Computed values

At the r2SCAN+rVV10//rev-vdW-DF2 level, the dissociation step *CH2C(O)CHNC → *CH2C(CH)O + *CN on the (111) facet of Cu (remark: not checked against measurements) shows a reaction energy (each species adsorbed separately) of 0.28 eV.
At the r2SCAN+rVV10//rev-vdW-DF2 level, the reaction tmm* + O* → CH2C(CH)CH2* + OH* on Mo(111) (tmm: trimethylenemethane) (remark: not checked against measurements) shows a reaction energy (each species adsorbed separately) of 0.60 eV.
At the rev-vdW-DF2 level, the reaction Ru(EtCp)(dmpd)* → Ru(dmpd)* + (EtCp)* on Ru(0001) (dmpd: 2,4-dimethylpentadienyl) (remark: this method puts whole depositions too far uphill; an adsorbed state has a lower form, perhaps behind a barrier) shows a reaction energy (each species adsorbed separately) of -2.48 eV.
According to HSE06-D3(BJ)//r2SCAN+rVV10, the reaction Ru(tmm)(CO)3 → Ru(tmm)(CO)2* + CO (Ru(tmm)(CO)3 = tricarbonyl(trimethylenemethane)ruthenium) at a full inhibitor layer of acetylacetone (enol) (bound by Hacac + OH* → C5H7O2* + H2O; 3.6 per nm²) on amorphous Al2O3 with 7.2 OH per 100 Å² of surface (1.11 nm² supercell) (remark: not checked against measurements; a surface atom is drawn up, over an unknown barrier; one patch of a glass that a learned potential made; the slab has a lower form) has a reaction energy (from the separated reactants to the adsorbed products) of 1.74 eV and a reaction energy (from the separated reactants to the separated products) of 1.77 eV.
At the RPBE//rev-vdW-DF2 level, loss of one H atom from adsorbed CHCHCH to the surface, forming CHCHC* and H*, on Si-terminated TiSi2 (C54) (111) (remark: not checked against measurements) shows a reaction energy (each species adsorbed separately) of 0.59 eV.
According to rev-vdW-DF2//r2SCAN+rVV10, the reaction Si(nPr)(OMe)3 → C6H15O3Si* + H* (by C-H scission; Si(nPr)(OMe)3 = trimethoxy(propyl)silane) on clean (110) facet of W (1.13 nm² supercell) (remark: not checked against measurements; other bonds change too) has a reaction energy (from the separated reactants to the adsorbed products, with the surface annealed) of -2.91 eV.
At the r2SCAN+rVV10//rev-vdW-DF2 level, the decomposition of surface-bound BHF to surface-bound BH and fluorine adatom on Ir(211) (remark: not checked against measurements) shows a reaction energy (each species adsorbed separately) of -0.40 eV.
At the rev-vdW-DF2 level, the Ti(CH3)2 + H → Ti(CH3) + CH4 reaction with all species adsorbed on N/Ti-terminated TiN(100) (remark: this method puts whole depositions too far uphill) shows a reaction energy (each species adsorbed separately) of 0.35 eV.
According to rev-vdW-DF2//r2SCAN+rVV10, the etch step *AlBr + *Br → AlBr2(g) (the Al is an adatom, and takes Br from the terrace) on NiAl(110) with 4.3 Br per nm² on its terrace (0.92 nm² cell) (remark: not checked against measurements; the open-shell product is less sure) has a reaction energy (to the separated products) of 2.87 eV, a desorption energy of the gaseous product of 3.13 eV and a desorption energy of the gaseous product (from its lowest adsorbed form found) of 3.19 eV.
At the r2SCAN+rVV10 level, the reaction N-H* + Mo(C6H6)2 → N-Mo(C6H6)(C6H6·H)* on amorphous Si3N4 with 4.3 NH2 and 4.3 NH per nm² (1.16 nm² cell) (remark: not checked against measurements; a structure isn't fully relaxed; its edge-sharing tetrahedra may be unusually reactive; one patch of a glass that a learned potential made; the slab has a lower form) shows a reaction energy (from the separated reactants to the adsorbed products) of 0.22 eV.
At the rev-vdW-DF2//r2SCAN+rVV10 level, the reaction O-H* + Ru(EtCp)2 → O-Ru(EtCp)* + EtCpH (Ru(EtCp)2 = bis(ethylcyclopentadienyl)ruthenium) at a full inhibitor layer of butyltrihydroxysilane (bound by Si(nBu)(OH)3 + H* → SiC4H11O2* + H2O; 2.8 per nm²), less one molecule per cell, on amorphous SiO2 with 4.1 OH per 100 Å² of surface (1.45 nm² supercell) (remark: not checked against measurements; one patch of a glass that a learned potential made; the separated products may be too high; the slab has a lower form) shows a reaction energy (from the separated reactants to the separated products) of 1.45 eV.
According to HSE06-D3(BJ)//r2SCAN+rVV10, the reaction BuSH → SBu* + H* (by S-H scission, opening one of the surface's Si-Si bonds; BuSH = butanethiol) on OH- and H-passivated Si(100)-(2×1) with one of each on every dimer and the OH groups lined up on a single side of the row (1.18 nm² supercell) (remark: not checked against measurements) has a reaction energy (from the separated reactants to the adsorbed products, with the surface annealed) of -0.45 eV.
According to RPBE//r2SCAN+rVV10, the reaction BuSH → C4H9S* + H* (by C-H scission; BuSH = butanethiol) on NiSi(010) without adsorbates, in the Pnma convention that takes b as the shortest axis (1.13 nm² supercell) (remark: not checked against measurements; the slab has a lower form) has a reaction energy (from the separated reactants to the adsorbed products) of 1.08 eV.
According to RPBE//rev-vdW-DF2, the decomposition of chemisorbed or physisorbed CH3C(CH2)OH to surface-bound CH3C(CH)OH and H on Al/Co-terminated CoAl(110) (remark: not checked against measurements) has a reaction energy (each species adsorbed separately) of -0.33 eV.
At the optB88-vdW//rev-vdW-DF2 level, the decomposition of MoNI2* to MoI2* + N* on the Mo/N-terminated (001) surface of β-Mo2N (remark: this method puts whole depositions too far uphill; the program warned about an electronic state) shows a reaction energy (each species adsorbed separately) of 0.06 eV.
According to rev-vdW-DF2, the reaction Al(N(CH3)2)3* + TiCl4* → Al(N(CH3)2)3Cl* + TiCl3* on Al-terminated γ-TiAl(110) (remark: this method puts whole depositions too far uphill) has a reaction energy (each species adsorbed separately) of 0.35 eV.